crystal & symmetry & theory & result \\
\hline
ZnGaAsS & No. 25 & r²SCAN+rVV10 & atomic volume 20.9 Å³ per atom \\
AgSe & Pa-3 & DFT-r2SCAN & mass per unit volume 6.52 g cm⁻³; energy above the convex hull of competing phases 37 meV/atom; E$_{coh}$ per atom 2.77 eV atom⁻¹ \\
Cu$_3$GaS$_4$ & No. 121 & DFT-r2SCAN & net magnetization 0.00 μB per atom \\
CuAsS$_2$ & No. 62 & DFT-r2SCAN & B$_0$ 36 GPa \\